With CCSD(T)//ωB97X-D3(BJ), we obtain for the gas-phase dissociative electron attachment e⁻ + HONO → NO2 + H⁻ (parent molecule: nitrous acid) (remark: not checked against measurements) a thermodynamic threshold (T = 0 K) of 2.62 eV.
With PBE0-D3(BJ)//ωB97X-D3(BJ), we obtain for the gas-phase dissociative ionization e⁻ + SiF3(NMe2) → SiF3 + NMe2⁺ + 2 e⁻ (remark: not checked against measurements; a ground state's spin is unsure; the ion is taken intact, though it has a lower isomer) a thermodynamic threshold (T = 0 K) of 13.00 eV.
With r2SCAN-D4//ωB97X-D3(BJ), we obtain for dissociative electron attachment to gas-phase GeCl(OH) forming OH⁻ and GeCl (remark: not checked against measurements) a thermodynamic threshold (T = 0 K) of 2.77 eV.
Calculations on the gas-phase dissociative electron attachment e⁻ + RuCl2Br2 → RuClBr2 + Cl⁻ with PBE0-D3(BJ)//ωB97X-D3(BJ) (remark: not checked against measurements) yield a thermodynamic threshold (T = 0 K) of -1.04 eV.
Calculations on the electron-impact fragmentation of TaCl3Br2 gas into the cation TaCl2Br2⁺ and the atomic anion Cl⁻ with PBE0-D3(BJ)//ωB97X-D3(BJ) (remark: not checked against measurements) yield a thermodynamic threshold (T = 0 K) of 7.07 eV.
Calculations on dissociative electron attachment to gas-phase SnH(NH2) forming NH2⁻ and SnH with r2SCAN-D4//ωB97X-D3(BJ) (remark: not checked against measurements) yield a thermodynamic threshold (T = 0 K) of 2.54 eV.
With r2SCAN-D4//ωB97X-D3(BJ), we obtain for the gas-phase dissociative ionization e⁻ + CoMe → Co⁺ + CH3 + 2 e⁻ (remark: not checked against measurements; the double hybrid and the other functionals disagree) a thermodynamic threshold (T = 0 K) of 10.34 eV.
With ωB97M-V//ωB97X-D3(BJ), we obtain for the gas-phase ion-pair formation e⁻ + YCl2(NEtMe) → YCl2⁻ + NEtMe⁺ (rearranged) + e⁻ (remark: not checked against measurements) a thermodynamic threshold (T = 0 K) of 7.40 eV.
With CCSD(T)//ωB97X-D3(BJ), we obtain for the gas-phase ion-pair formation e⁻ + AlF3(OMe2) → AlF2(OMe2)⁺ + F⁻ + e⁻ (remark: not checked against measurements) a thermodynamic threshold (T = 0 K) of 9.83 eV.
Calculations on the gas-phase ion-pair formation e⁻ + MoO2(OMe)2 → MoO(OMe)2⁺ + O⁻ + e⁻ with r2SCAN-D4//ωB97X-D3(BJ) (remark: not checked against measurements) yield a thermodynamic threshold (T = 0 K) of 12.40 eV.
Calculations on the dissociative attachment process e + C2N2 → N + NCC⁻ in the gas phase (parent molecule: cyanogen) with PBE0-D3(BJ)//ωB97X-D3(BJ) (remark: not checked against measurements) yield a thermodynamic threshold (T = 0 K) of 5.64 eV.
Calculations on the gas-phase dissociative electron attachment e⁻ + Nb(NtBu)F → Nb(NtBu)⁻ + F with B2GP-PLYP-D3(BJ)//ωB97X-D3(BJ) (remark: not checked against measurements; spin-contaminated) yield a thermodynamic threshold (T = 0 K) of 5.27 eV.
Calculations on the gas-phase electron-impact dissociative ionization CuCl2 + e⁻ → Cl⁺ + CuCl + 2e⁻ with B2GP-PLYP-D3(BJ)//ωB97X-D3(BJ) (remark: not checked against measurements; the double hybrid and the other functionals disagree) yield a thermodynamic threshold (T = 0 K) of 14.72 eV.
Calculations on the dissociative attachment process e + CHCl → H + CCl⁻ in the gas phase with ωB97M-V//ωB97X-D3(BJ) (remark: not checked against measurements; a ground state's spin is unsure) yield a thermodynamic threshold (T = 0 K) of 2.21 eV.
Calculations on the gas-phase ion-pair formation e⁻ + HfCp(NH2) → HfCp⁺ + NH2⁻ + e⁻ with PBE0-D3(BJ)//ωB97X-D3(BJ) (remark: not checked against measurements; a ground state's spin is unsure) yield a thermodynamic threshold (T = 0 K) of 9.78 eV.
With r2SCAN-D4//ωB97X-D3(BJ), we obtain for the gas-phase reaction e + In(OAc)2 → In(OAc) + OAc⁺ + 2e with rearrangement of the cation (remark: not checked against measurements) a thermodynamic threshold (T = 0 K) of 10.05 eV.